PET-OMat-S (machine-learned potential) gives BaLaBiCl₈ (C2) (remark: doubtful: the cell and its end members may not have kept one structure) an excess enthalpy over a mechanical mixture of C2/m BaLa₂Cl₈ and C2/m BaBi₂Cl₈ of 1.435 meV/atom.